Computed values

formula, functional, remark, Cahill-Watson-Pohl minimum thermal conductivity at T = 300 K [W m-1 K-1], Cahill–Pohl κ_min in the high-temperature limit [W m-1 K-1], longitudinal sound velocity [km s⁻¹], shear wave velocity [km s⁻¹]
amorphous 62.9HfO2–14.3Al2O3–14.9SiO2–8TiO2 (mol%), r2SCAN+rVV10, a learned potential made the glass, 1.0, 1.1, 5.15, 2.74
amorphous 33.6Al2O3–22.7Na2O–43.8SiO2 (mol%), r2SCAN+rVV10, a learned potential made the glass, 1.1, 1.3, 5.89, 3.45
amorphous 88.3SnO2–7.3Ga2O3–4.5In2O3 (mol%), r2SCAN+rVV10, a learned potential made the glass, 0.99, 1.1, 5.34, 2.77
amorphous Si9Te62Se29, r2SCAN+rVV10, a learned potential made the glass; its conductivities tend to be high, 0.24, 0.24, 2.18, 1.17
amorphous Si51Al34La15 oxynitride with 39% N, r2SCAN+rVV10, a learned potential made the glass, 1.2, 1.5, 6.89, 3.82
amorphous 42.9Al2O3–57.1TiO2 (mol%), r2SCAN+rVV10, a learned potential made the glass, 1.4, 1.7, 7.49, 3.96
amorphous 83.7ZnO–16.3Al2O3 (mol%), r2SCAN+rVV10, a learned potential made the glass, 1.0, 1.1, 5.41, 2.70
amorphous Ti65Zr27Si8 oxide, r2SCAN+rVV10, a learned potential made the glass, 1.2, 1.4, 6.07, 3.29